DFT results

We ran HSE06 on Cl2 O3 Te1 Zn2 (space group P2<sub>1</sub>/m) and found that its calculated minimum vertical gap between the valence and conduction bands is 4.14 eV and its calculated band gap with SOC is 4.11 eV.
When Ca1 P1 S1 Y1 (space group P4/mmm) is calculated with HSE06, the calculated minimum vertical gap between the valence and conduction bands is 0.47 eV and the D<sub>calc</sub> is 3.48 g/cm^3.
We ran HSE06 on Na6 Nb3 O28 P6 Sb1 (space group P1) and found that its calculated minimum vertical gap between the valence and conduction bands is 3.92 eV and its calculated band gap with SOC is 3.92 eV.
We ran HSE06 on the thallium iridium iodide TlIrI<sub>6</sub> (space group R-3m) and found that its calculated minimum vertical gap between the valence and conduction bands is 0.99 eV.
We ran r2SCANh on the potassium rhodium oxide KRhO<sub>2</sub> (space group R-3m) and found that its calculated minimum vertical gap between the valence and conduction bands is 3.11 eV and its D<sub>calc</sub> is 5.80 g/cm^3.
When the potassium fluoride KF<sub>3</sub> (space group R-3m) is calculated with HSE06, the calculated minimum vertical gap between the valence and conduction bands is 4.64 eV, the D<sub>calc</sub> is 1.83 g/cm^3 and the decomposition energy (negative if stable) is 80 meV/atom.
When the sodium scandium chloride NaScCl<sub>4</sub> (space group P2/c) is calculated with HSE06+D3, the calculated minimum vertical gap between the valence and conduction bands is 5.36 eV and the D<sub>calc</sub> is 2.42 g/cm^3.
We ran HSE06 on the sodium lead fluoride NaPbF<sub>3</sub> (space group R3c) and found that its calculated minimum vertical gap between the valence and conduction bands is 5.77 eV.
When RaBaSn₂O₆ (space group Fm3̄m, #225) is calculated with r2SCAN, the calculated minimum vertical gap between the valence and conduction bands is 1.33 eV.
When the cesium scandium telluride CsScTe<sub>3</sub> (space group Cmcm) is calculated with HSE06, the calculated minimum vertical gap between the valence and conduction bands is 1.27 eV.
When H2 Na7 O12 P3 (space group Pmn2<sub>1</sub>) is calculated with HSE06, the calculated minimum vertical gap between the valence and conduction bands is 5.73 eV.
We ran HSE06+D3 on beta-HgI<sub>2</sub> and found that its calculated minimum vertical gap between the valence and conduction bands is 2.84 eV, its D<sub>calc</sub> is 6.72 g/cm^3 and its decomposition energy (negative if stable) is 14 meV/atom. When it is measured, the density is 6.09 g/cm³ (β, orthorhombic). When HgI2 (tetragonal, P42/nmc) is measured, the band gap is 2.13 eV (298 K).
We ran HSE06 on CsCl-type TlCl and found that its calculated minimum vertical gap between the valence and conduction bands is 2.85 eV. When TlCl (Pm-3m) is measured, the smallest direct gap is 3.41 eV (CsCl structure, 4.2 K, X6+ to X6-).
We ran HSE06 on the rubidium lutetium indium fluoride Rb<sub>2</sub>LuInF<sub>6</sub> (space group I4/m) and found that its calculated minimum vertical gap between the valence and conduction bands is 4.88 eV.
When F1 I1 O1 Pb2 (space group Cmme) is calculated with HSE06, the calculated minimum vertical gap between the valence and conduction bands is 3.58 eV.
When CaSnAsBr3 (space group P3m1) is calculated with HSE06, the calculated minimum vertical gap between the valence and conduction bands is 2.01 eV.